Computed values

Crystal	Symmetry	System	Theory	Result
Sc3PtZn2	P-3m1	-	PET-OMat-S (machine-learned potential)	bulk modulus B_0 93 GPa
MgZn5Se2Te4	P3m1	+1.2% biaxial strain in the (0001) plane	GLLB-SC	hole eff. mass (directional harmonic avg.) 0.318 m0
Co3RuNi4	P4/mmm	-	MACE-MPA-0 (machine-learned potential)	C44 149.5 GPa; VRH Poisson's ratio 0.283; longitudinal wave speed c_L in a polycrystal 6.475 km s⁻¹; polycrystalline transverse sound velocity 3.559 km s⁻¹; θ_D^el 524.4 K
Ag2UF6	P-62m	-	PBEsol+SOC	maximum site-projected spin moment 1.581 Bohr magnetons; maximum absolute m_orb over all atomic sites 2.868 Bohr magnetons
Mn3Rh	P-4m2	-	TASK	total magnetic moment per atom 0.00 μ_B/atom
Cu4Al2InBS8	C2	-0.5% biaxial strain in the (001) plane	DFT (PBEsol)	mean atomic volume 17.5 Å3/atom
In4Ga2P5As	P3m1	-	GW (G0W0@r2SCAN)	calculated electronic band gap 0.95 eV
ZrTiPd2Si2	R3m	+1.6% biaxial strain in the (11-20) plane	DFT (r2SCAN)	hole eff. mass (directional harmonic avg.) 0.679 m0; median photon energy hν for optical transitions 2.782 eV; strain energy 7.058 meV atom⁻¹; average in-plane stress (tensile positive) 3.982 GPa